Computed values

InPd2Zn (P4/mmm, no. 123) / GGA-PBEsol / density: 10.55 g/cm³ / mean distance to the nearest neighbour: 2.747 Å / lattice constant a: 4.133 Å / lattice constant c: 3.620 Å / mean distance from the Pd site to its 12 nearest neighbours: 2.806 Å
Sr2Pd2SbAs (C2/m) / AM05 (remark: doubtful: it includes the strain energy of another functional's geometry) / energy of mixing from SrPdSb and SrPdAs in the P63/mmc structure: 5.869 meV/atom
CdPbSnTe3 (P3m1, no. 156) / GGA-PBEsol / bulk modulus: 49 GPa
Ir3MgNb2 (P4/mmm, no. 123) / GGA-PBEsol / resistivity times mean free path, ρλ (in the basal plane): 6.501 10⁻¹⁶ Ω m² / resistivity times mean free path, ρλ (along c): 10.35 10⁻¹⁶ Ω m² / Poisson's ratio (Hill average): 0.309 / longitudinal speed of sound in a polycrystal: 4.826 km/s / transverse speed of sound in a polycrystal: 2.538 km/s / elastic Debye temperature: 339.7 K
HfTi2AlC4 (Pmmm) / PET-OMAD-S (machine-learned potential) / formation energy: -0.50 eV per atom
Ba2BiLaO6 (R-3, no. 148) / r²SCAN / volume: 17.1 Å³ per atom
ordered Ga0.25Al0.75As0.25P0.5Sb0.25 (Cm, no. 8) / PET-OMat-S (machine-learned potential) / shear modulus (Hill average): 37.73 GPa / Young's modulus (Hill average): 94.97 GPa / highest zone-centre vibration of the computed cell: 388.7 cm⁻¹ / energy of mixing from GaAl3P3Sb and GaAl3As3Sb in the R3m structure: 2.769 meV/atom / Poisson's ratio (Hill average): 0.259 / Vickers hardness (empirical estimate): 5.697 GPa
NbNiRuW (P-1, no. 2) / GGA-PBEsol / volume: 14.1 Å³ per atom